Si-terminated CoSi$_2$(111) with one Co atom 3.8 Å below the surface replaced by Nb, niobium relaxes away from the ideal site by RPBE on rescaled rev-vdW-DF2 geometries (remark: the same calculation in rev-vdW-DF2 missed its lab check on pure metals; the thin clean slab is slightly more stable with its upper planes slid) → E$_{sub}$ (Nb from Nb(s), Co to FM Co(s)) 1.85 eV
vitreous Zr$_2$Al$_2$O$_7$, reaction Zr-O + HF → Zr-F + H-O of one molecule with one Zr-O bond, one representative site: d(Zr–O) = 2.38 Å, attacked Zr neighbors 7 O, leaving O neighbors 1 Al + 3 Zr, ∠Zr–O–X = 87°, 90°, 129° from this bond by rev-vdW-DF2 on r2SCAN+rVV10 geometries (remark: the same calculation in r2SCAN+rVV10 missed its lab check on reaction energies; a learned potential made the glass; other bonds change too; the search is unsure in glasses with a metal; the molecule splits at another bond first) → reaction energy relative to the gas-phase molecule and the pristine glass (negative = exothermic) 0.17 eV
monoclinic HfO2(010) between Mo(110) electrodes, O atom (bonded to 3 Hf at 2.06 to 2.10 Å; 3.5 Å into the monoclinic HfO2(010) from the electrode's outer plane) in a stack by PBEsol ΔSCF on r2SCAN geometries (remark: atoms' shifts narrowly missed their lab check; one small model of the interface; the oxide's binding energies are probably too high) → XPS binding energy of O 1s with respect to the Fermi level, calibrated to a single experimental line 531.08 eV
clean Si(001)-2×1, strained by −3.0% in its plane, reaction Sb (adatom) + Si (top layer) → Sb (top layer) + Si (adatom) (an adatom's exchange into the top layer), 2.22 nm² cell by HSE06-D3(BJ)//r2SCAN+rVV10 (remark: not checked against measurements) → activation barrier 1.07 eV, activation energy of the reverse reaction 1.16 eV